{"formula": "K3Ta2AsS11", "sg": "Cc", "xc": "r²SCAN+rVV10", "formation energy [eV atom⁻¹]": -0.98}
{"formula": "CrOCl", "sg": "Pmmn", "xc": "revPBE", "remark": "it relaxed far from the starting structure; from a calculation that gave no moduli", "second-order elastic constant C11 [GPa]": 122, "second-order elastic constant C12 [GPa]": 23.9, "second-order elastic constant C13 [GPa]": 0.1, "second-order elastic constant C33 [GPa]": 0.4, "second-order elastic constant C44 [GPa]": 0.1, "second-order elastic constant C66 [GPa]": 41.4}